formula & system & functional & result \\
\hline
gas-phase reaction Hf(CH3)2Cp2 + Si(NH2)4 → Hf(NHSi(NH2)3)(CH3)2Cp + CpH & second reactant: a molecular model of an amino group; surface modeled: silicon nitride & ωB97X-D3(BJ) & distance between the Hf and C atoms of the reacting bond in the first reactant 2.50 Å; BO_Mayer(Hf–C) of the reacting bond in reactant 1 1.67; Hf Hirshfeld charge (first reactant) 0.53 e; length of the reacting H–N bond in the second reactant 1.01 Å; Mayer bond order of the reacting H-N bond in the second reactant 0.95 \\
transition state of the gas-phase reaction Hf(CH3O)(MeCp)2(CH3) + Si(OH)(NH2)3 → Hf(OSi(NH2)3)(CH3O)(MeCp)2 + CH4 & singlet path; second reactant: a molecular model of a silanol on nitride; surface modeled: silicon nitride & ωB97X-D3(BJ) & length of the breaking Hf–C bond 2.56 Å; Hf-C Mayer bond order (breaking bond) 0.70; length of the breaking H–O bond 1.08 Å; H-O Mayer bond order (breaking bond) 0.56; incipient Hf–O bond distance 2.25 Å; MBO(Hf···O) for the bond being formed 0.43 \\
the gas-phase reaction Hf(CH3O)3Cp + SiH3NHSiH3 → Hf(N(SiH3)2)(CH3O)3 + CpH & second reactant: a molecular model of an imide bridge; surface modeled: silicon nitride & ωB97X-D3(BJ) & distance between the Hf and C atoms of the reacting bond in the first reactant 2.51 Å; BO_Mayer(Hf–C) of the reacting bond in reactant 1 1.56; Hf Hirshfeld charge (first reactant) 0.73 e; length of the reacting H–N bond in the second reactant 1.01 Å; Mayer bond order of the reacting H-N bond in the second reactant 0.91 \\
gaseous Hf(tBu)(NMe2)3 & - & PBE0-D3(BJ) & d(Hf-C), centre to ligand 2.266 Å; d(Hf-N), centre to ligand 2.026 Å; IAO partial charge of the central Hf atom 1.35 e; central-atom Hf charge from Bader charge analysis 2.37 e \\